DFT results

rhombohedral CaMgSc₂Zn₄(101̄0) surface (R3̄m), 5.4 Å thick by r2SCAN+rVV10 -> surface energy 1.13 J m-2
monoclinic Ta₂W₂C₃Si(010) surface (C2/m), 6.1 Å thick by DFT (r2SCAN) (remark: doubtful: it includes the strain energy of another functional's geometry) -> surface energy 2.30 J m-2
monoclinic InAl₄As₃Sb₂(010) surface (Cm), 4.2 Å thick by PET-OMat-S+D3(BJ) (machine-learned potential) -> surface energy 0.67 J m-2
hexagonal PtNi₂Cu₃(112̄0) surface (P6̄m2), 5.2 Å thick by hybrid DFT (HSE06) (remark: doubtful: it includes the strain energy of another functional's geometry) -> surface energy 1.21 J m-2
tetragonal TaMnPt₂(100) surface (I4/mmm), 5.8 Å thick by DFT (r2SCAN) (remark: doubtful: it includes the strain energy of another functional's geometry) -> surface energy 2.27 J m-2
L21 TiMn₂Al(110) surface, 8.3 Å thick by PET-OMat-S (machine-learned potential) -> surface energy 2.06 J m-2
monoclinic Y₃Sc₂InN₆(100) surface (C2/m), 10.0 Å thick by r2SCAN+D3(BJ) -> surface energy 2.77 J m-2
tetragonal ZrPd₅Zn₄(110) surface (P4/mmm), 8.5 Å thick by DFT (r2SCAN) -> surface energy 1.45 J m-2
PtCuZn3 (C2/c), (001) surface, 4.3 Å film by DFT-PBEsol -> surface energy 1.21 J m-2
tetragonal SrScIn(100) surface (P4/nmm), 9.8 Å thick by PET-OMAD-S (machine-learned potential) -> surface energy 0.79 J m-2
monoclinic V₅Mo₂(100) surface (C2/m), 4.5 Å thick by r2SCAN+SOC (remark: doubtful: it includes the strain energy of another functional's geometry) -> surface energy 3.08 J m-2
Nb2Ti3C5 (C2/m), (110) surface, 8.7 Å film by DFT (r2SCAN) -> surface energy 3.67 J m-2
orthorhombic InPd₄Sb₃(010) surface (Imm2), 5.6 Å thick by MS-B86bl (remark: doubtful: it includes the strain energy of another functional's geometry) -> surface energy 1.10 J m-2
tetragonal Ir₃Pt(110) surface (P4/mmm), 7.7 Å thick by DFT (r2SCAN) -> surface energy 2.87 J m-2
trigonal CoPd(101̄0) surface (P3̄m1), 6.8 Å thick by PET-OMat-S (machine-learned potential) -> surface energy 1.63 J m-2
K4HgP2 (R-3m), (11-20) surface, 14.0 Å film by DFT (r2SCAN) -> surface energy 0.33 J m-2